| Compound | Space group | Theory | Energy of formation [eV/atom] |
|---|---|---|---|
| MnCo4Pb6 | Cm | r2SCAN | 0.3 |
| Cu1 Pt2 Zr1 | P4/mmm | r2SCAN | -0.7 |
| TlGaTe2 (thallium gallium ditelluride) | I4/mcm | r2SCAN+rVV10 | -0.4 |
| V3AsN | Cmcm | PBEsol | -0.9 |
| L12 LaPd3 | Pm-3m | r2SCAN | -0.8 |
| Ca4 Cu1 In12 | Im-3m | r2SCAN | -0.4 |
| Mg1 O6 Sr2 Te1 | C2/m | r2SCAN | -2.5 |
| Ga1 Mn3 | I4/mmm | r2SCAN | -0.2 |